First-principles data

SG4 predicts that In substituting for Na (6-fold site) in Na2AuSn3 [P63/mmc] (1 in 8) has an energy of substitution of 0.73 eV.
r2SCAN+SOC predicts that a zirconium atom occupying a tantalum lattice site (ZrTa) in TaWGe [P31m, #157] (on 1 of 9 sublattice sites) has an energy of substitution of -0.75 eV.
LDA gives a nitrogen atom occupying a selenium lattice site (NSe) (site 1 of 2) in 4H(b)-tantalum(IV) selenide (on 1 of 24 sublattice sites) (remark: doubtful: it includes the strain energy of another functional's geometry) an energy of substitution of -0.66 eV.
MS-B86bl gives C substituting for N (next to 3 Ga and 1 In) in In4Ga3AlN8 [Cmm2] (1 in 16) (remark: doubtful: it includes the strain energy of another functional's geometry) an energy of substitution of 2.84 eV.
PET-OMat-S (machine-learned potential) gives a beryllium atom occupying a zinc lattice site (BeZn) in zinc-blende ZnS [F-43m, #216] (on 1 of 16 sublattice sites) an energy of substitution of -0.33 eV.
LDA gives a bismuth atom occupying a manganese lattice site (BiMn) in TlCuMnSe2 [I-4m2, #119] (on 1 of 5 sublattice sites) (remark: not the ground state; doubtful: it includes the strain energy of another functional's geometry) an energy of substitution of 0.65 eV.
MACE-MPA-0 (machine-learned potential) predicts that a phosphorus atom occupying a selenium lattice site (PSe) (4-fold site) in PbCd3Se2Te2 [Cm, #8] (on 1 of 8 sublattice sites) has an energy of substitution of 1.03 eV.
PBEsol predicts that a manganese atom occupying a rhodium lattice site (Mn_Rh) in V3RhAu [I4mm, #107] (on 1 of 5 sublattice sites) has an energy of substitution of 0.93 eV.
HSE06 predicts that a platinum atom occupying a niobium lattice site (PtNb) in Nb3S4 [P63/m, #176] (on 1 of 12 sublattice sites) (remark: doubtful: it includes the strain energy of another functional's geometry) has an energy of substitution of 3.03 eV.
rMS-RPBEl predicts that a zirconium atom occupying an yttrium lattice site (ZrY) in Y3Pt2Au3 [P31m, #157] (on 1 of 9 sublattice sites) (remark: doubtful: it includes the strain energy of another functional's geometry) has an energy of substitution of 0.59 eV.
AM05 gives Al substituting for Zn (site 2 of 2) in PtCu3Zn4 [Pmma] (1 in 16) (remark: doubtful: it includes the strain energy of another functional's geometry) an energy of substitution of -0.51 eV.
PBEsol gives a bromine atom occupying an oxygen lattice site (Br_O) in zircon-type lutetium vanadate [I41/amd, #141] (on 1 of 24 sublattice sites) an energy of substitution of 4.63 eV.